Computed values

| crystal | space group | case | functional | remark | work function Φ [eV] |
|---|---|---|---|---|---|
| (001) Ag₄Al₇ surface | C2/m, no. 12 | d_slab = 13.1 Å | PBEsol | - | 4.31 |
| Zr4N5 | I4/m | (100) surface, 7.2 Å film | MS0 | - | 1.92 |
| (112̄0) RuNi₂Cu surface | R3m, no. 160 | d_slab = 5.1 Å | GAM | - | 4.30 |
| (112̄0) AgMnSe₂ surface | P3̄m1, no. 164 | d_slab = 5.6 Å | HSE06 | - | 5.55 |
| Mo2CoB2 | - | (100) film, about 11 Å thick, with Rh for the outermost Co | mBEEF | - | 4.50 |
| (110) Mg₃Pd₃Ga₂ surface | Cmcm, no. 63 | d_slab = 7.7 Å | r2SCAN+rVV10 | - | 3.91 |
| HfRuNiSi2 | I-4m2 | (100) surface, 7.6 Å film | PBEsol | - | 4.64 |
| Cu3Nb2O8 | P-1 | (001) surface, 11.5 Å film | PBEsol | not the ground state | 6.95 |
| (100) Ru₄Ni₃ surface | C2/m, no. 12 | d_slab = 8.5 Å | r2SCAN | - | 4.61 |
| Mn₂Fe₃Co₂ | - | (110)-cut slab, slab thickness of about 11 Å, surface indexed in the ordered cell | WC | - | 4.48 |
| MoO2 | - | (111) film, about 8 Å thick, with Se for the outermost O | r2SCAN | - | 5.10 |
| La2PtAl | R3m | (11-20) surface, 9.1 Å film | PBEsol | - | 3.34 |
| TaRh₂ | - | (001)-cut slab, thickness ~12 Å, Ir replacing the outermost Rh atoms | mBEEF | - | 4.24 |
| (110) MgRuCoSi surface | F4̄3m, no. 216 | d_slab = 8.2 Å | HISS | - | 4.02 |
| (110) NbW₅Mo₄ surface | P4/mmm, no. 123 | d_slab = 6.7 Å | r2SCAN | - | 4.78 |
| HfTi₂Te₆ | - | Al substitutional on Ti (Al_Ti) in a sheet, 1 of 8 replaced | r2SCAN+rVV10 | - | 5.15 |
| (100) Pd₈Au₂Te surface | C2/m, no. 12 | d_slab = 13.7 Å | PBEsol | - | 5.14 |
| Hf2VSnS8 | P2/m | sheet, 1 layer | rVV10 | - | 6.15 |
| (100) Nb₄N₅ surface | I4/m, no. 87 | d_slab = 6.8 Å | HISS+SOC | - | 2.79 |
| TiCu2 | P63/mmc | (10-10) surface, 12.5 Å film | r2SCAN | - | 3.91 |
| SnTiNb2S8 | C2 | sheet, 1 layer | HSE06+D3(BJ) | - | 5.51 |
| (100) YSc₂Sb₃ surface | I4/mmm, no. 139 | d_slab = 6.3 Å | LDA | - | 4.06 |
| Ba6Au2Al | Fmmm | (100) surface, 5.7 Å film | r2SCAN+SOC | - | 2.34 |
| (001) TiPSe surface | Immm, no. 71 | d_slab = 12.0 Å | r2SCAN | - | 5.29 |
| (010) SrCa₂In₂Ge surface | Cmcm, no. 63 | d_slab = 11.7 Å | PBEsol | - | 2.78 |
| (110) TiPt surface | P4/mmm, no. 123 | d_slab = 13.8 Å | r2SCAN | - | 4.31 |
| (101) La₅Ag₄Al surface | P4/mmm, no. 123 | d_slab = 11.0 Å | LDA | - | 3.40 |
| La₃CoAl₃Si₂ | - | (101̄0)-cut slab, ~12 Å thick, indexed on the ordered crystal's axes, outermost La replaced by Lu | rMS-RPBEl | - | 3.36 |
| (101) TaPd surface | P4/mmm, no. 123 | d_slab = 11.5 Å | PBEsol | - | 4.83 |
| (101̄0) Ti₂Al surface | P6̄2m, no. 189 | d_slab = 13.0 Å | r2SCAN | - | 3.40 |
| Sc2SiS | R-3m | (11-20) surface, 7.4 Å film | PBEsol | - | 3.88 |
| V₆Mo | - | (100)-cut slab, approx. thickness: 9 Å, orientation: {332} (parent cubic basis) | PBEsol | - | 3.98 |